Calculated properties

Formula; Space group; Case; Theory; Remark; Result; measured
Rb6Co2O7; P21/c; (001) surface; DFT-r2SCAN; may be polar; surface energy γ 0.43 J m-2; -
InTe; P63/mmc; -; r2SCAN+rVV10; -; formation energy from the elements -0.44 eV atom⁻¹; InTe (I4/mcm): formation enthalpy -0.373 eV/atom (298 K)
Ca₂ZrO₄; #14; -; DFT-r2SCAN; -; cell volume per atom 14.1 Å3/atom; -
Ca₆Si₂N; #225; -; r2SCAN+rVV10; -; cell volume per atom 24.3 Å3/atom; -
Ba₂PtHfO₆; #225; -; DFT-r2SCAN; -; "crystal density 9.01 g/cm^3; cohesive energy per atom 6.01 eV atom⁻¹"; -
Ge₂TaSe₄; #164; -; r2SCAN+rVV10; the magnetic order is undecided; "maximum on-site magnetic moment 0.46 Bohr magnetons; saturation magnetization 0.06 T; abs(P(E_F)) 52 %; energy advantage of parallel spin alignment over the best alternative arrangement 1 meV per magnetic atom"; -
Th₅CdAs₂Se₂; #166; -; r2SCAN+rVV10; -; "crystal density 9.56 g/cm^3; cohesive energy per atom 5.76 eV atom⁻¹; D(E_F) 0.779 per eV per atom"; -
RuVO₅; #14; -; r2SCAN+rVV10; -; cell volume per atom 10.3 Å3/atom; -
Pt4Au5P; Cmcm; -; DFT-r2SCAN; -; formation energy from the elements -0.14 eV atom⁻¹; -
BaGeO2(SO4); P-1; -; r2SCAN+rVV10; -; cell volume per atom 14.4 Å3/atom; -
GaSnO₂(011̄5) slab; #166; -; DFT-r2SCAN; -; surface energy γ 0.52 J m-2; -
ZrTcZn4; F-43m; -; DFT-r2SCAN; -; net magnetization 0.00 Bohr magnetons per atom; -